Computed values

compound; space group; system; theory; computed VBM–CBM gap [eV]
Ba4C2CuLiO10; I-42m, No. 121; -0.75% uniaxial strain along [100]; optPBE-vdW; 1.1
ordered AuAlSe1.5S0.5; P1, No. 1; -; r2SCAN+rVV10; 1.1
Ag3NbSe4; P-43m, No. 215; -; HSE; 2.2
RuSiY2; Amm2, No. 38; -; r²SCAN; 0.0